Calculated properties

Q: What does DD-PBE0 give for fluorine substituting for oxygen in amorphous InGaZnO₄ with a low density of 5.53 g/cm³ (O site originally coordinated by Ga (1.85 Å) and two Zn (1.87 and 1.97 Å)) (remark: a learned potential made the glass; not checked against measurements; one site in one model; may include the glass's own relaxation)?
A: The Fermi level, counted upwards from the conduction band minimum, at which the ion takes two electrons and parts into a neutral O vacancy and a distant ion (charge +1) is 0.42 eV.

Task: estimate the DFT (r2SCAN) result for substitutional Cl on the O site in amorphous Ga-Zn-O (Ga:Zn = 1:5) (at the oxygen site with four zinc nearest neighbours at 1.82, 2.05, 2.12 and 2.18 Å prior to defect formation) (remark: a learned potential made the glass; not checked against measurements; one site in one model; includes a lasting rearrangement of the glass).
Answer: Fermi level, counted upwards from the conduction band minimum, at which the ion takes two electrons and parts into a neutral O vacancy and a distant ion (charge +1) 0.71 eV

Task: estimate the DFT (r2SCAN) result for substitutional F on the O site in amorphous Ga-Zn-O (Ga:Zn = 1:1) (on a host O site, original nearest neighbours Ga (1.92 Å), Ga (1.96 Å), Zn (2.00 Å) and Zn (2.21 Å)) (remark: a learned potential made the glass; not checked against measurements; one site in one model).
Answer: Fermi level, counted upwards from the conduction band minimum, at which the ion takes two electrons and parts into a neutral O vacancy and a distant ion (charge +1) 0.70 eV

Task: estimate the HISS result for the O-site Cl dopant in amorphous InGaZnO (In/Ga/Zn = 1/1/2) (former O site (originally 2 × Zn at 1.94/2.00 Å, 1 × In at 2.12 Å, 1 × Ga at 2.14 Å)) (remark: a learned potential made the glass; not checked against measurements; one site in one model; includes a lasting rearrangement of the glass).
Answer: Fermi level, counted upwards from the conduction band minimum, at which the ion takes two electrons and parts into a neutral O vacancy and a distant ion (charge +1) 0.02 eV

Q: What does DD-PBE0 give for one Cl atom replacing one O atom in a-Ga₂O₃ (on a threefold-coordinated O site with Ga neighbors at 1.79, 1.86 and 1.98 Å in the pristine host) (remark: a learned potential made the glass; not checked against measurements; one site in one model)?
A: The Fermi level, counted upwards from the conduction band minimum, at which the ion takes two electrons and parts into a neutral O vacancy and a distant ion (charge +1) is -0.88 eV.

Task: estimate the DD-PBE0 result for the O-site Cl dopant in amorphous InGaZnO (In/Ga/Zn = 10/1/1) (mean value over the sites) (remark: a learned potential made the glass; not checked against measurements; the sites that gave a value needn't be typical; some of the neutral vacancies are shallow in r2SCAN, and may ionise in a larger cell).
Answer: Fermi level, counted upwards from the conduction band minimum, at which the ion takes two electrons and parts into a neutral O vacancy and a distant ion (charge +1) 0.29 eV